DFT results

[WC] SnPbSSe (Cm) (remark: doubtful: it includes the strain energy of another functional's geometry): energy of mixing from Pb2SSe and Sn2SSe in the C2/m structure = 9.077 meV/atom